r2SCAN on HSE06 geometries gives interstitial C in alpha-Al2O3 in R-3c (charge +3, spin 1/2, about C1 symmetry, nucleus: O with 1 C at 1.38 Å and 3 Al at 1.98 to 2.17 Å, 1.38 Å from the atom with the most spin) (remark: a lower, rearranged state exists) an e²qQ/h for ¹⁷O of -7.90 MHz and a net unpaired spin inside the atomic Voronoi polyhedron of 0.059 electrons.

transition-state theory on r2SCAN+rVV10 gives trichloro(cyclopentadienyl)hafnium adsorbed on a full inhibitor layer of acetylacetone (enol) (bound by Hacac → C5H7O2* + ½ H2; 2.7 per nm²), less one molecule per cell, on pristine Cu(111) (1.48 nm² cell) (remark: not checked against measurements; the inhibitors move aside, over an unknown barrier; with estimated vibrations) an Arrhenius activation energy of molecular desorption at 250 °C of 1.06 eV, a log10 of the frequency factor for molecular desorption in s⁻¹ at 250 °C of 18.2, a 150 °C rate constant for desorption as the intact molecule, as log10(k/s⁻¹) of 5.6, a 250 °C rate constant for desorption as the intact molecule, as log10(k/s⁻¹) of 8.0 and a 350 °C rate constant for desorption as the intact molecule, as log10(k/s⁻¹) of 9.6.

r2SCAN ΔSCF on r2SCAN+rVV10 geometries predicts that a surface O atom (bonded to Ir, and to C of the adsorbate; 0.8 Å above the adsorbate-free surface's top heavy atom) beside intact adsorbed CoCp(CO)2 on (2×2)-O_fcc/Ir(111) at θ_O = 0.25 (coverage 0.98 per nm²) (remark: its lab check passed, but had no case like this; partly dissociated, with a bond stretched by over 18%; at best metastable, as a reacted form is lower; a bond of the surface opens) has an EB(O 1s) (EF = 0, calibrated to one experimental line) of 530.21 eV.

HSE06 hybrid DFT predicts that an O vacancy near the interface of amorphous ZrO2 on amorphous Al2O3 (0.1 Å into the amorphous Al2O3 from interface 1, at a site bonded to 1 Al + 2 Zr) (remark: one site in one model; one charge is only metastable; the glass itself may hold the carrier; this method missed its lab check) has a (-1/-2) charge transition level above the VBM of amorphous ZrO2 of 5.08 eV, an E_CBM(a-ZrO2) − ε(-1/-2) of -0.02 eV, a (-1/-2) charge transition level above the VBM of amorphous Al2O3 of 5.13 eV and an E_CBM(a-Al2O3) − ε(-1/-2) of 0.31 eV.